Computed values

Calculations on the (0001) face of SrPd6Sn4 (space group P-6m2) with GGA-PBEsol yield a surface energy of 1.1 J/m2. Calculations on CrSiS3 (space group R-3) (temperature: 300, mass of: Si, mass: 72.6) with Boltzmann equation in r2SCAN+rVV10, with Si's mass set to 72.6 (remark: without scattering by spins) yield a mean lattice thermal conductivity at 300 K by the Boltzmann equation in r2SCAN, with one element's mass changed of 25.14 W/(m K), a lattice thermal conductivity in its best direction at 300 K by the Boltzmann equation in r2SCAN, with one element's mass changed of 36.33 W/(m K), a lattice thermal conductivity in its worst direction at 300 K by the Boltzmann equation in r2SCAN, with one element's mass changed of 2.78 W/(m K), a ratio of the best direction's lattice thermal conductivity to the worst's at 300 K by the Boltzmann equation in r2SCAN, with one element's mass changed of 13.08, a mean lattice thermal conductivity with one isotope of each element at 300 K by the Boltzmann equation in r2SCAN, with one element's mass changed of 25.66 W/(m K) and a lattice thermal conductivity along a at 300 K by the Boltzmann equation in r2SCAN, with one element's mass changed of 36.33 W/(m K). With r2SCAN meta-GGA, we obtain for Sc2AlSi (space group Amm2) a root-mean-square Fermi velocity of 3.81 10⁵ m/s, a plasma frequency along a of 4.62 eV, a plasma frequency along b of 1.83 eV and a plasma frequency along c of 3.01 eV. Calculations on KSmB12 (space group Fm-3m) with r2SCAN, from the optical spectrum yield a plasma energy of the free electrons of 1.88 eV. With HSE06 hybrid DFT, we obtain for Li3GaSiO5 (space group Pna2_1) an energy of formation of -2.4 eV/atom. Calculations on MnB4 (space group Pnnm) with r2SCAN meta-GGA yield a shear modulus of 263 GPa and a Young's modulus of 601 GPa. With r2SCAN+rVV10, we obtain for Nd5O4(TeO3)2Cl3 (space group C2/m) a density of 5.71 g/cm³ and an energy above competing phases of 3 meV/atom. In the lab, Si3N4 (phase not stated) shows a mean surface energy of 1.8 J/m² (powder, clean, not oxidised). With r2SCAN+rVV10, we obtain for the (11-20) face of α-Si3N4 (remark: may be polar) a surface energy of 2.9 J/m2.